Crystal; Case; Functional; Remark; Result
adsorbed CH3CH2CCH on Co/Si-terminated CoSi2(110); -; r²SCAN+rVV10//rev-vdW-DF2; the same calculation in rev-vdW-DF2 missed its lab check on binding energies; "harmonic Gibbs free energy of adsorption at 10 Pa and 200 °C -1.55 eV; harmonic Gibbs free energy of adsorption at 10 Pa and 300 °C -1.26 eV; harmonic Gibbs free energy of adsorption at 10 Pa and 400 °C -0.97 eV"
NiCl2(10-14); ligand transfer Cl* + Ga(CH3)3 → CH3* + GaCl(CH3)2, which hands CH3 to a top Ni atom (originally bonded to 5 Cl), 1.44 nm² cell; rev-vdW-DF2//r²SCAN+rVV10; "r2SCAN+rVV10 missed its lab check on barriers; a higher saddle may lie on the way; a lower path may exist; its electronic state is in doubt; the saddle may be that of another motion"; reverse reaction barrier with the products still adsorbed -0.02 eV
non-crystalline In-Ga oxide of metal composition In:Ga = 1:2; "Ga atom (bonded to 4 O; 3.92 Å from the defect) at an O vacancy (charge +2; the missing O was bonded to 1 In and 2 Ga; nearest metals Ga at 2.0 Å, Ga at 2.1 Å, In at 2.2 Å, Ga at 3.3 Å and Ga at 3.5 Å)"; r2SCAN meta-GGA; "such values missed their lab check; a learned potential made the glass; the sign means little, as η is near 1"; "NQCC C_Q for Ga-71 -12.8 MHz; electric field gradient asymmetry parameter 0.97"
bixbyite indium oxide; pair made of a hydrogen interstitial defect and oxygen-site carbon (H(i)–C(O)), net spin 0 μB at charge +3 and 1 μB at charge +2, in a metastable form at charge +3; HSE06 hybrid DFT; "it has rearranged away from the named sites; one charge is never the lowest (negative U); from an extrapolated curve; such values missed their lab check"; "ΔE_rel at q = +2, initial geometry q = +3 1.34 eV; HR factor, q = +2, starting at the q = +3 geometry 43"
rearranged form of amorphous Al2O3 with OH, then modified (added HF: 7.2 per nm²); recoil ejection of AlF2 from the surface, kick along the outward normal to the group AlF2 as a whole, which has 1 Al-O and 2 Al-F bonds to the surface and whose Al lies 1.99 Å below the highest atom, 1.11 nm² cell at 0 K, one trajectory after a recoil of 11.28 eV, the departing fragment being the kicked atoms with any ligands that hung on them, less any that have broken away; r²SCAN molecular dynamics; "may be off, as the trajectory didn't conserve energy well; a learned potential made the glass"; "m_sph of the departing fragment at t = 104.8 fs 0.00 μB; m_sph of the departing fragment at t = 125.8 fs 0.00 μB; m_sph of the departing fragment at t = 149.8 fs 0.00 μB; m_sph of the departing fragment at t = 173.54 fs 0.00 μB"
organosilicate glass (SiCOH) with one methyl group to each Si (modelled as Si22C22O33H66); reaction Si-CH3 + CH3OH → Si-OCH3 + CH4 of one molecule with one Si-CH3 bond, at one 1.84 Å bond picked as typical, with the attacked Si bonded to 3 O and 1 C, and the leaving C to 3 H and 1 Si at angles of 110°, 111° and 113° to the bond; r²SCAN+rVV10; "this method missed its lab check on reaction energies; the glass is a bond-switching model"; "reaction free energy ΔG (T = 25 °C, p = 1 bar for each gas, byproduct desorbed into the gas) -1.17 eV; reaction free energy ΔG (T = 400 °C, p = 1 bar for each gas, byproduct desorbed into the gas) -1.04 eV; reaction free energy ΔG (T = 900 °C, p = 1 bar for each gas, byproduct desorbed into the gas) -0.86 eV"
amorphous HfO2 on monolayer WSe2; "W atom (bonded to 1 H at 2.03 Å and 5 Se at 2.49 to 2.53 Å; bonded to the added H; 3.1 Å into the monolayer WSe2 from the other interface) at a Se vacancy with added 2 H (charge +2; 1.3 Å into the monolayer WSe2 from the interface) in a stack"; PBEsol ΔSCF on HSE06+D3(BJ) geometries; "atoms' shifts narrowly missed their lab check; one small model of the interface"; "W 4f core-level shift relative to the same atom in the defect-free structure 0.56 eV; W 4f ΔBE, initial-state part (with defect minus without, same atom) 0.63 eV; final-state component of the W 4f CLS vs. the same atom in the defect-free cell -0.07 eV"
the reaction AlH(Me-amd)* → AlH* + Me-amd* on Co(0001); Me-amd: N,N'-dimethylacetamidinate; harmonic transition-state theory on optB88-vdW//rev-vdW-DF2; the same calculation in rev-vdW-DF2 missed its lab check on barriers; "log10(k_f/s⁻¹) at 200 °C -0.8; log10(k_f/s⁻¹) at 300 °C 1.0; log10(k_f/s⁻¹) at 400 °C 2.3; log10 k_b (s⁻¹ per site, unit coverages) at 300 °C 9.6"
dissociation of adsorbed SiCl4 into SiCl3* and Cl* on Si-terminated MoSi2(112) (tetragonal phase) bearing 8.1 CO per nm²; 1.24 nm² cell; harmonic transition-state theory on r²SCAN+rVV10//rev-vdW-DF2; "the same calculation in rev-vdW-DF2 missed its lab check on clean surfaces' barriers; the surface itself rearranges; the layer rearranges into a lower form than its reference; an adsorbed state may be short-lived; the layer has a lower arrangement that the search missed; counts from the reactant's rearranged layer; the top may be too high, as its layer is in a higher form than the reactant's; may include a further rebuilding of the surface; may be too fast, as any rise to the separated fragments isn't counted"; "log10(k_f/s⁻¹) at 200 °C -2.5; log10(k_f/s⁻¹) at 300 °C 0.0; log10(k_f/s⁻¹) at 400 °C 1.8"
amorphous sp²-bonded BN; reaction B-N + HCl → B-Cl + H-N of one molecule with one B-N bond, at one 1.44 Å bond picked for a low transition state, with the attacked B bonded to 3 N, and the leaving N to 3 B at angles of 106° and 112° to the bond, in the product; r²SCAN+rVV10; the glass is a bond-switching model; "leaving-group distance d(B–N_lg) at the attacked B 2.56 angstrom; B–Cl distance (attacked atom to the molecule's Cl) 1.81 angstrom; distance between the Cl of the molecule and the transferred H 2.58 angstrom; r(leaving N···transferred H) 1.02 angstrom"
the reaction Rh(CH2CHCH)* → Rh* + CH2CHCH* on Al/Rh-terminated RhAl(110) precovered with 11.9 Al per nm²; 1.01 nm² cell; RPBE//rev-vdW-DF2; this method puts whole depositions too far uphill; reaction energy for separately adsorbed reactants and products -0.69 eV
gaseous Hf(NiPr2)(OMe)3; name: (diisopropylamido)trimethoxohafnium; B2GP-PLYP-D3(BJ)//ωB97X-D3(BJ); not checked against measurements; "IP_vert 7.38 eV; adiabatic ionization energy 6.84 eV"